A Ga atom (bonded to 4 O; to 5 O without the defect; 2.28 Å from the defect) at an O vacancy (charge +2; the missing O was bonded to 2 Ga and 1 Zn; nearest metals Zn at 1.8 Å, Ga at 2.2 Å, Ga at 2.3 Å, Zn at 2.9 Å and Zn at 3.4 Å) in glassy InGaZnO4 was studied in r2SCAN (remark: such values missed their lab check; a learned potential made the glass), where its quadrupole coupling C_Q of ⁷¹Ga equals -12.3 MHz and its field-gradient asymmetry η equals 0.71.